Computed values

| Compound | System | Method | Remark | Energy of reaction with all species adsorbed separately [eV] |
|---|---|---|---|---|
| CuAl2(001) surface reaction C2H5* → C2H4* + H* (θ phase, Al-terminated slab, 10.9 at./nm² of preadsorbed N) | periodic surface cell of 1.46 square nanometres | r2SCAN+rVV10//rev-vdW-DF2 | not checked against measurements; the surface itself rearranges; may include a further rebuilding of the surface | 1.18 |
| the reaction Mo(CH2CHCH2)(CO)2* → Mo(CO)2* + CH2CHCH2* on Mo(110) | - | r2SCAN+rVV10//rev-vdW-DF2 | this method puts whole depositions too far uphill | -0.18 |
| RuO2(a) → RuO(a) + O(a) on the Ru(0001) surface with a preadsorbed carbon density of 3.9 atoms/nm² | periodic surface cell of 1.02 square nanometres | RPBE//rev-vdW-DF2 | this method puts whole depositions too far uphill; the layer rearranges into a higher form than its reference, and a lower one may exist; the search may have missed a lower arrangement of the layer | -0.12 |
| surface reaction Ir(PF3)3_ads → Ir(PF3)2_ads + PF3_ads at the Al/Ir-terminated (110) surface of IrAl | - | r2SCAN+rVV10//rev-vdW-DF2 | this method puts whole depositions too far uphill | -1.08 |